rev-vdW-DF2 run on clean Ru(0001), ordered monolayer of the carboxylic acid C5H10O2 (R-COOH → RCOO* + ½ H2, R = butyl) (remark: not checked against measurements; a small difference, which magnifies errors) finished: differential reaction energy per molecule from 3.97 to 4.54 molecules/nm² (negative = favorable) = -2.7 eV, differential reaction energy per molecule from 4.54 to 5.29 molecules/nm² (negative = favorable) = -0.6 eV